α-cristobalite SiO2(101) with a single-silanol density of 4.9 nm⁻², band of the Si-O stretch of O bonded to Si and Zn (one mode per cell) at the reacting site after the step Zn-O-H* + Hf(NMe2)4 → Zn-O-Hf(NMe2)3* + HNMe2 (earlier: ZnMe2 binds at O-H and loses Me as CH4, then H2O replaces the grafted group's Me with OH, releasing CH4), 1.6 nm² cell / rev-vdW-DF2 (remark: the product may have lower forms) / mean bond length ⟨r⟩ of the stretching bonds: 1.592 angstrom
amorphous InGaZnO4 with 6.9 OH/nm², band of the Si-H stretch of SiH2 bonded to N and O (the lower in wavenumber of 2 such; one mode per cell) at the reacting site before the step O-SiH2(NEt2)* + H2O → O-SiH2(OH)* + HNEt2 (earlier: SiH2(NEt2)2 binds at O-H and loses NEt2 as HNEt2), 1.2 nm² cell / DFT (PBEsol) (remark: one small patch, and a learned potential made the glass) / mean bond length ⟨r⟩ of the stretching bonds: 1.513 angstrom
H-passivated Si(100)-2×1 surface made up of H–Si–Si–H dimers, band of the antisymmetric C-H stretch of CH2 bonded to C and N (3 modes per cell) at the reacting site after the step Si-H* + Hf(NEt2)4 → Si-Hf(NEt2)3* + HNEt2, 1.2 nm² cell / r2SCAN+rVV10 (remark: the product may have lower forms) / mean bond length ⟨r⟩ of the stretching bonds: 1.102 angstrom / k_∥ (Cartesian, interatomic, along the bond): 27.0 eV/Å²
(0001) face of beta-Si3N4 carrying 6.0 NH2 sites and 6.0 NH sites per nm², band of the symmetric N-H stretch of weakly hydrogen-bonded NH2 bonded to Hf and Si (2 modes per cell) at the reacting site after the step N-H* + N-HfCl3* → (N)2HfCl2* + HCl (earlier: HfCl4 binds at N-H and loses Cl as HCl), 1.5 nm² cell / DFT (PBEsol) (remark: another conformer than in r2SCAN+rVV10; the product may have lower forms) / mean bond length ⟨r⟩ of the stretching bonds: 1.034 angstrom